orthorhombic Hf3Cr2In3 [Immm] (treated as non-magnetic) was studied in GGA-PBEsol, where its mean atomic volume equals 18.3 A^3/atom.

Within r²SCAN+D3(BJ), trigonal Cu2AsCl [P3m1] (at a pressure of 3 GPa) is found to have a mean atomic volume of 16.1 A^3/atom.